Simulation summary

Within PBEsol on HSE06 geometries, a vacancy on the Si sublattice in hafnon (HfSiO4) (charge -3, spin 1/2, about Cs symmetry, nucleus: Si with 4 O at 1.62 to 1.63 Å, 3.73 Å from the atom with the most spin) (remark: this charge is never the stable one) is found to have a N↑ − N↓ in the atom's Voronoi cell of 0.011 electrons.
a vacuum-separated Hf0.5Zr0.5O2 (100) slab containing 6 cation planes and constructed from the antipolar orthorhombic structure (space group Pbca) (indexed on a 10.0 × 5.2 × 5.1 Å cell, Hf and Zr in alternate planes, at +1.5% biaxial strain, bare) was studied in HSE06 on r2SCAN+rVV10 geometries (remark: not checked against measurements), where its surface energy σ (mean of both faces, relative to the equally strained crystal) equals 1.75 J/m2, its energy relative to the unstrained bulk monoclinic (P21/c) phase equals 574.4 meV per cation, its parent-crystal energy at the film's strain, referenced to the bulk monoclinic P21/c phase at zero strain equals 78.1 meV per cation and its absolute electrostatic potential energy difference between the vacuum regions on either side of the slab equals 0.00 eV.
adsorbed Si2H6 on the clean (001) surface of C54-TiSi2 (coverage 0.64 per nm², intact) was studied in r2SCAN+rVV10 (remark: partly dissociated, with a bond stretched by over 18%; the thin slab distorts; the surface is metastable, as it has a lower form; at best metastable, as a reacted form is lower in r2SCAN+rVV10), where its surface distortion energy equals 0.33 eV, its deformation energy of the adsorbate equals 4.60 eV, its interaction energy (E_int) of the distorted fragments, adsorbate and surface equals -6.59 eV and its E_c^nl contribution to E_ads equals -0.40 eV.
Within rev-vdW-DF2 on r2SCAN+rVV10 geometries, one CH4 molecule in phosphorus-doped oxide (PSG) with 1 P per 8 Si (Si32P4O74 cell) (at one cell's lowest site, centred 3.07 Å from the nearest atom of the undisturbed glass, closest contact H to O 2.73 Å) (remark: not checked against measurements; the glass is a bond-switching model) is found to have a gas insertion energy E_ins (w.r.t. the free gas, negative for binding) of -0.27 eV.
An N atom (bonded to 3 C; one of 2 alike) of intact adsorbed 1,3-dimethylimidazol-2-ylidene on am-Al2O3 with a surface OH concentration of 7.2 per nm² (coverage 0.90 per nm²) was studied in PBEsol ΔSCF on r2SCAN+rVV10 geometries (remark: not checked against measurements; one small patch, and a learned potential made the glass; the surface is metastable, as it has a lower form), where its core-level N 1s binding-energy shift (relative to N bonded to 3 C in gaseous IMe) equals 0.79 eV.
An O atom (bonded to 1 In and 3 Zn; 3.37 Å from the defect) at interstitial H (charge +1; as a hydroxyl; nearest metals Zn at 2.4 Å, Zn at 2.5 Å, Zn at 2.5 Å, Zn at 2.5 Å and In at 2.6 Å) in amorphous oxide of In and Zn in the atomic ratio 1:3 was studied in LAK on r2SCAN geometries (remark: such values missed their lab check; a learned potential made the glass), where its oxygen-17 quadrupolar coupling C_Q equals 3.39 MHz.
Within B2GP-PLYP-D3(BJ)//ωB97X-D3(BJ), the gas-phase DEA reaction TiHF + e⁻ → TiH⁻ + F (remark: not checked against measurements) is found to have a minimum energy thermochemically required for the reaction at 0 K of 5.72 eV.
Within r2SCAN+rVV10//rev-vdW-DF2, W(110) with adsorbed WOF3 (remark: the same calculation in rev-vdW-DF2 missed its lab check on binding energies) is found to have a free energy of adsorption with harmonic vibrational contributions at 200 °C and 10 Pa of -3.52 eV, a free energy of adsorption with harmonic vibrational contributions at 300 °C and 10 Pa of -3.21 eV and a free energy of adsorption with harmonic vibrational contributions at 400 °C and 10 Pa of -2.91 eV.
Within r2SCAN molecular dynamics, one impact of a neutral 25 eV H atom on amorphous SiO2 with a free OH surface concentration of 1.4 × 10¹⁴ cm⁻² (incident along the normal, aimed at a point 0.1 Å from the highest Si atom, on a line that passes 1.28 Å from O at the top and 1.96 Å from H 0.1 Å above the top, slab at 0 K, depths below the host's highest atom, negative above it) (remark: the pseudopotentials make the closest collision's repulsion too low; one trajectory, not a mean; a learned potential made the glass) is found to have a nearest-neighbor distance d_NN of the projectile at 0.1 fs of 2.82 angstrom, a nearest-neighbor distance d_NN of the projectile at 1 fs of 2.28 angstrom, a nearest-neighbor distance d_NN of the projectile at 2 fs of 1.79 angstrom, a nearest-neighbor distance d_NN of the projectile at 2.9 fs of 1.43 angstrom, a nearest-neighbor distance d_NN of the projectile at 3.9 fs of 0.98 angstrom and a nearest-neighbor distance d_NN of the projectile at 4.6 fs of 0.71 angstrom.
Within ωB97X-D3(BJ), gaseous SnF4(py)⁻ (doublet, anion of: tetrafluoro(pyridine)tin) is found to have a Hirshfeld partial charge on tin of 0.45 e, a minimum Hirshfeld charge on a single F atom of -0.38 e, a max. Hirshfeld charge on one F atom of -0.36 e, a Hirshfeld charge on the pyridine ligand of 0.04 e, an unpaired spin population on tin from Hirshfeld analysis of 0.59 and a minimum Hirshfeld atomic spin population ρ_s(F) of 0.01.
Within r2SCAN with semicore states, an In atom (bonded to 6 O at 2.10 to 2.27 Å) in amorphous InGaZnO4 (cooled at 270 K/ps) (defect-free, quenched sample 2) (remark: such values missed their lab check, which had only other elements; a learned potential made the glass) is found to have a ¹¹⁵In NMR quadrupolar coupling parameter C_Q of -207 MHz.
Within DFT-r2SCAN, an O atom (neighbours Zn at 1.95 Å (which has 4 O), Zn at 2.02 Å (5 O), Zn at 2.11 Å (3 O), In at 2.36 Å (6 O); 3.53 Å from the defect) at an O vacancy holding one H (charge 0; as H on metal; the missing O was bonded to 1 Ga and 2 Zn; nearest metals Ga at 1.8 Å, Zn at 2.1 Å, Zn at 2.7 Å, Zn at 2.8 Å and Zn at 3.7 Å) in amorphous InGaZnO_x (In/Ga/Zn molar ratio 1/1/2) (remark: a learned potential made the glass; it may ionize in a larger cell; this form is never the stable one in HSE06) is found to have a spin-up minus spin-down s-electron count in the atomic PAW sphere of 0.011 electrons and an atomic p spin population (PAW sphere) of 0.049 electrons.
the nucleophilic cleavage by F⁻ of the Si–N bond in the SiF3-N(SiH3)2 cluster model of Si3N4 in aqueous media (3 further explicit waters, etchant at 1 mol/L, associative path) was studied in DLPNO-CCSD(T)/CBS//B3LYP-D4 plus ωB97M-V/SMD solvation (remark: this method missed its lab check; no saddle was found, so a constrained structure stands in for it; in ωB97M-V/SMD it lies below a neighboring minimum, so is no barrier from that side), where its Gibbs free energy change at 25 °C from the separated reactants to transition state 1 (Si-F bond-forming step) equals 36.8 kJ mol⁻¹.
Within r2SCAN+rVV10, a free-standing (11-20) film of 10 cation layers cut from wurtzite (P63mc) ZnO (with 2 H2O taken up on each face per 29 Å² cell) (remark: not checked against measurements; sensitive to the arrangement of H) is found to have a Δd_7,8/d_bulk (cation layers counted from the higher-vacuum-level face) of 0.6 %, a Δd_8,9/d_bulk (cation layers counted from the higher-vacuum-level face) of -1.4 % and a Δd_9,10/d_bulk (cation layers counted from the higher-vacuum-level face) of 3.9 %.
The ligand transfer F* + SiCl2(CH3)2 → Cl* + SiFCl(CH3)2, which hands Cl to a top Ga atom (originally bonded to 5 F) on five-coordinate site of GaF3(01-12) (2.01 nm² cell) was studied in RPBE//r2SCAN+rVV10 (remark: r2SCAN+rVV10 missed its lab check on barriers; the ligand ends on another atom), where its overall barrier including desorption (largest rise from any state to a later one) equals 0.77 eV.
Within optB88-vdW//rev-vdW-DF2, the elementary step O3* + * → O2* + O* on Ru(10-11) (remark: the same calculation in rev-vdW-DF2 missed its lab check; it probably has a faster way to split; no saddle, as the path falls straight to the products; a reactant or product has no intact minimum) is found to have a barrier along the proposed path, relative to the gas-phase reactant of -4.33 eV.
BaAg2 (space group P6/mmm) (r2SCAN structure) was studied in r2SCAN + spin-orbit coupling, where its ⟨v_F⟩ equals 7.64 ×10⁵ m/s.
one excess K atom in hydrogenated a-SiCN at 39 at.% H (Fermi level at mid-gap) was studied in PBEsol on r2SCAN geometries (remark: not checked against measurements; the glass is a bond-switching model), where its most stable charge state equals 1 e.
Within transition-state theory on rev-vdW-DF2//r2SCAN+rVV10, Mo(C6H6)2 adsorbed on a full inhibitor layer of bis(dimethylamino)dimethylsilane (bound by SiMe2(NMe2)2 → SiC6H17N2* + ½ H2; 2.0 per nm²), less one molecule per cell, on bare Mo(110) surface (1.54 nm² cell) (remark: not checked against measurements; a structure isn't fully relaxed; its electronic state is in doubt; the inhibitors move aside, over an unknown barrier; with estimated vibrations) is found to have an Arrhenius E_a for molecular desorption at 250 °C of 2.60 eV, a lg(k_des/s⁻¹), molecular desorption, T = 150 °C of -13.2, a lg(k_des/s⁻¹), molecular desorption, T = 250 °C of -7.3 and a lg(k_des/s⁻¹), molecular desorption, T = 350 °C of -3.3.
Within r2SCAN-D4/SMD//B3LYP-D4, the reaction between H2SO4 and In(OH)2(AsH2)(H2O) in aqueous solution giving S(O)2(OH)(OIn(OH)2(H2O)) and AsH3 (undissociated molecules at 1 mol/L in pure water, no explicit solvent) (remark: checked against only a few measurements) is found to have a G(products) − G(reactants) at 25 °C of -42.7 kJ mol⁻¹.
The reaction N-Hf(NH2)(NMe2)2* + NH3 → N-Hf(NH2)2(NMe2)* + HNMe2 (co-reactant's ligand exchange; following N-H* + Hf(NMe2)4 → N-Hf(NMe2)3* + HNMe2 and then N-Hf(NMe2)3* + NH3 → N-Hf(NH2)(NMe2)2* + HNMe2; the grafted Hf is bonded to one NH and one NH2 of the surface) on β-Si3N4 (0001) surface with NH2 and NH densities of 6.0 and 6.0 nm⁻², respectively (1.50 nm² cell) was studied in r2SCAN+rVV10 (remark: not checked against measurements), where its E_ads of the unreacted molecule (negative = bound) equals -0.59 eV, its ΔE_rxn from the separated reactants to the separated products equals 0.34 eV, its reaction energy at the most stable site found, from separated reactants to separated products equals 0.17 eV, its product-complex energy relative to the separated reactants (products adsorbed, not yet desorbed) equals -0.18 eV and its desorption energy of the volatile product equals 0.52 eV.
The reaction [C2F3O2]* + Ru(tmm)(CO)3 → [C2F3O2]Ru(tmm)(CO)2* + CO (Ru(tmm)(CO)3 = tricarbonyl(trimethylenemethane)ruthenium) at a full inhibitor layer of CF3COOH (bound by CF3COOH → C2O2F3* + ½ H2; 5.6 per nm²), less one molecule per cell, on TiN (100), bare (1.78 nm² cell) was studied in r2SCAN+rVV10 (remark: not checked against measurements; from a constrained structure, not a true saddle; its electronic state is in doubt), where its activation energy E_a referenced to the adsorbed state equals 5.21 eV.
the gallium–osmium neutral-atom pair in isolation (lowest electronic state found, relative to the separate atoms) was studied in scalar-relativistic LDA (remark: not checked against measurements), where its V(r = 0.8 Å) equals 459.4 eV and its V(r = 0.9 Å) equals 275.8 eV.
a Pbcn HfO2 (001) slab in vacuum (6 cation layers) (indexed on a 4.9 × 5.7 × 5.2 Å cell, with 1 H2O taken up on each face per 28 Å² cell) was studied in r2SCAN on r2SCAN+rVV10 geometries (remark: the same calculation in r2SCAN+rVV10 missed its lab check), where its surface energy σ (mean of both faces, relative to the crystal and free H2O at 0 K) equals 0.75 J/m2 and its adsorption energy per H2O relative to the bare film (negative if favorable) equals -1.821 eV.